When a 2D slab of orthorhombic Sn2NBr (space group Pmn21) (1 monolayer) is calculated with PET-MAD-S 1.6+D3(BJ) (machine-learned potential), the enthalpy of formation is -0.2 eV per atom.

When a sheet of Na2ReI3Br3 is calculated with GGA-PBE (remark: doubtful: it includes the strain energy of another functional's geometry), the enthalpy of formation is -0.8 eV per atom.

When Na3LiCu4O4 (space group Imm2) is calculated with GGA-PBEsol, the enthalpy of formation is -1.0 eV per atom.

When Ge2BiSbS5 (space group Cm) is calculated with GGA-PBEsol, the enthalpy of formation is -0.3 eV per atom.

We ran GGA-PBEsol on a sheet of Bi2PV3C6 and found that its enthalpy of formation is 0.8 eV per atom.

We ran vdW-DF-cx on MnP-type WP (space group Pnma) (remark: doubtful: it includes the strain energy of another functional's geometry) and found that its enthalpy of formation is -0.4 eV per atom.

When monoclinic InGaO3 (space group Cm) is calculated with MACE-MPA-0 (machine-learned potential), the enthalpy of formation is -1.8 eV per atom.

We ran PW91 on monoclinic BaSrHfTiO6 (space group Cm) (remark: doubtful: it includes the strain energy of another functional's geometry) and found that its enthalpy of formation is -3.4 eV per atom.

When SnGe4 (space group C2/m) is calculated with LDA (remark: doubtful: it includes the strain energy of another functional's geometry), the enthalpy of formation is 0.0 eV per atom.

We ran SevenNet-0 (machine-learned potential) on Sc2TaNbO8 (space group Immm) and found that its enthalpy of formation is -3.1 eV per atom.

We ran MS2 on trigonal MnNiTe2 (space group P-3m1) (remark: doubtful: it includes the strain energy of another functional's geometry) and found that its enthalpy of formation is -0.2 eV per atom.

We ran GGA-PBEsol on monoclinic TiSn3S4Se4 (space group C2/m) and found that its enthalpy of formation is -0.6 eV per atom.